compound	case	functional	remark	site-averaged absolute value of C_Q for ¹⁷O (all O sites) [MHz]	mean abs(C_Q) of ¹⁷O (6 sites, O–metal CN = 3) [MHz]	mean abs(C_Q) of ¹⁷O (65 sites, O–metal CN = 4) [MHz]	mean abs(C_Q) of ¹⁷O (7 sites, O–metal CN = 5) [MHz]
amorphous indium zinc oxide with an atomic In:Zn ratio of 1:5	78 O atoms, melt-quench model no. 5, without defects	HSE06 on r2SCAN geometries	such values missed their lab check; a learned potential made the glass	2.46	3.68	2.43	1.68